{"formula": "CoPtNi₂", "sg": "R3̄m, #166", "xc": "DFT-PBEsol", "density [g/cm³]": 12.97, "mean distance to the nearest neighbour [Å]": 2.468, "lattice constant a [Å]": 2.591, "lattice constant c [Å]": 24.54, "mean distance from the Co site to its 12 nearest neighbours [Å]": 2.509}
{"formula": "titanium orthosilicate (TiSiO₄)", "sg": "P2, #3", "xc": "rigid-ion Morse (force field)", "lowest optical phonon at the zone centre (negative if imaginary) [cm⁻¹]": 32.17}